DFT results

crystal & symmetry & functional & E − E(C2/m order, 56% unlike pairs) [meV/atom] \\
\hline
BiSbTe$_3$ & Cm, no. 8 & MACE-MPA-0+D3(BJ) (machine-learned potential) & -1.993 \\
BiSbSeTe$_2$ & Cm, no. 8 & PET-OMat-S+D3(BJ) (machine-learned potential) & 2.086 \\